DFT results

Crystal, System, Theory, Remark, Log10 of an upper bound on the high-pressure rate constant in s⁻¹ (200 °C), Log10 of an upper bound on the high-pressure rate constant in s⁻¹ (300 °C), Log10 of an upper bound on the high-pressure rate constant in s⁻¹ (400 °C)
gas-phase reaction Sr(EtCp)2 → Sr(EtCp) + EtCp, -, a collision-limit estimate on ωB97M(2)//PBE0-D3(BJ), not checked against measurements, -20.7, -13.6, -8.5
gas-phase reaction ZrF2Cl2 → ZrFCl2 + F, -, a collision-limit estimate on ωB97M(2)//PBE0-D3(BJ), not checked against measurements, -52.7, -40.5, -32.0
the gas-phase reaction GeCl3(OtBu) → GeCl3 + OtBu, -, a collision-limit estimate on r²SCAN-D4//PBE0-D3(BJ), not checked against measurements, -16.9, -10.5, -6.0
gas-phase reaction TiCl3(dmp) → TiCl3 + dmp, dmp: 3-dimethylaminopropyl, a collision-limit estimate on ωB97M-V//PBE0-D3(BJ), "not checked against measurements; unsure, as CCSD(T) disagrees", -7.2, -2.3, 1.1
gas-phase reaction WOBr4 → WBr4 + O, -, a collision-limit estimate on CCSD(T)//PBE0-D3(BJ), not checked against measurements, -45.8, -34.9, -27.2
gas-phase reaction YCl2(OiPr) → YCl2 + OiPr, -, a collision-limit estimate on PBE0-D3(BJ), not checked against measurements, -34.4, -25.2, -18.7
gas-phase reaction SbMe2(NEt2) → SbMe2 + NEt2, -, a collision-limit estimate on r²SCAN-D4//PBE0-D3(BJ), not checked against measurements, -1.5, 2.1, 4.7
gas-phase reaction SnMe3(OtBu) → SnMe2(OtBu) + Me, -, a collision-limit estimate on ωB97M(2)//PBE0-D3(BJ), not checked against measurements, -13.8, -8.2, -4.3